First-principles data

Ni occupying Cu sites at the (211) twin boundary of θ-CuAl₂, substituting for Cu 2.8 Å from the boundary plane, one solute atom per 0.74 nm²
functional: r2SCAN
remark: not checked against measurements
solute segregation energy, referenced to a substitutional site in bulk CuAl₂ (negative values favour segregation): -0.13 eV

Cl substituting for Al at the metastable form of the coincidence interface of Al-terminated θ-CuAl2(001) with N-terminated WC-type TaN(0001), one solute atom per 1.08 nm², matched at 3:15 surface cells, rotated by 15°, TaN strained by 0.1% and -3.7%
functional: PBEsol
remark: not checked against measurements; an idealized interface, with no sites tried inside the TaN; the clean interface may be only metastable; may depend strongly on the coverage; a lower structure may exist; the solute relaxes over 1 Å off that site
lowest segregation energy, referenced to a substitutional site in bulk CuAl₂ (negative values favour segregation): -0.96 eV

Co substituting for Cu at the coincidence interface of Al-terminated θ-CuAl2(001) with Ti(0001), one solute atom per 1.08 nm², matched at 3:15 surface cells, rotated by 15°, Ti strained by 0.1% and -3.6%
functional: RPBE
remark: not checked against measurements; an idealized interface, with no sites tried inside the Ti; the partner has distorted; the interface was relaxed in a higher electronic state
lowest segregation energy, referenced to a substitutional site in bulk CuAl₂ (negative values favour segregation): -0.01 eV

Ti substituting for Al at the coincidence interface of Al-terminated θ-CuAl2(001) with two sheets of graphene, one solute atom per 1.08 nm², matched at 3:20 surface cells, rotated by 15°, graphene strained by 3.5% and -0.4%
functional: RPBE+D4
remark: not checked against measurements; an idealized interface, with no sites tried inside the graphene; its dispersion energy is unsure; its electronic state is unsure
lowest segregation energy, referenced to a substitutional site in bulk CuAl₂ (negative values favour segregation): 0.05 eV

Ta on the Cu site at the CSL interface between Al-terminated θ-CuAl₂(001) and O-terminated α-quartz SiO₂(0001), substituting on the most open Cu site, one solute atom per 1.08 nm², matched at 3:5 surface cells, rotated by 15°, SiO2 strained by 3.5% and -0.4%
functional: r2SCAN
remark: not checked against measurements; an idealized interface, with no sites tried inside the SiO2; the partner has distorted
solute segregation energy, referenced to a substitutional site in bulk CuAl₂ (negative values favour segregation): -1.31 eV